With PBEsol on HSE06 geometries, we obtain for the Mg–Cd complex (Mg_Ga–Cd_Ga) in wurtzite GaN (space group P63mc) (charge -1, spin 1/2, about Cs symmetry, nucleus: Ga with 4 N at 1.92 to 1.97 Å, 4.43 Å from the atom with the most spin, mean of 2 alike) a C_Q(⁶⁹Ga) of -9.71 MHz and an atomic spin population (Voronoi partitioning) of 0.001 electrons.
Calculations on Be on Ga's site next to Ge on Ga's site in beta-Ga2O3 (space group C2/m) (charge +1, spin 1/2, on the Ga site with 4 O at a mean 1.84 Å and the Ga site with 4 O at a mean 1.84 Å, about C1 symmetry, nucleus: Ga with 6 O at 1.91 to 2.09 Å, 2.09 Å from the atom with the most spin) with r²SCAN on HSE06 geometries yield a C_Q(⁶⁹Ga) of -18.0 MHz and an atomic spin population (Voronoi partitioning) of -0.007 electrons.